Simulation summary

compound, space group, case, method, result
CuBe2AlO4, R-3m, -, r2SCAN+U, magnetic moment 0.00 μB/atom
HgBeF₄, Cmcm, -, DFT (r2SCAN), volume 13.1 Å³/atom
Na₃SbO₃, I4̄3m, -, DFT (r2SCAN), formation energy -1.70 eV/atom
AgCO₂, P2₁/c, -, DFT (r2SCAN), density 5.18 g/cm³; energy above competing phases 184 meV/atom; cohesive energy 4.86 eV/atom
GaVSiO₅, Pnma, -, hybrid DFT (HSE06), calculated least direct gap 3.39 eV
Sr₂TeBr₂, P3̄m1, -, r2SCAN+rVV10, magnetic moment 0.00 μB/atom
AgBiSe₂, Fd3̄m, -, DFT (r2SCAN), magnetic moment 0.00 μB/atom
Ta₂Pd₃, Pmmm, -, DFT (r2SCAN), magnetic moment 0.00 μB/atom
ScZrFe₄(331) surface, F4̄3m, -, DFT (r2SCAN), surface energy 2.39 J/m2
ZnBeS2, I-42d, Li on Be's site, "r2SCAN+rVV10, against HSE06's band edges", "defect's acceptor level, above the valence-band top 0.51 eV; defect's deepest level, from the nearer band edge 0.51 eV"
Cu₃Mg₁₆O₁₉, R3̄, -, r2SCAN+U, volume 9.3 Å³/atom
Ru₄Te₇Se, R3, -, r2SCAN+rVV10, density 8.86 g/cm³; cohesive energy 4.33 eV/atom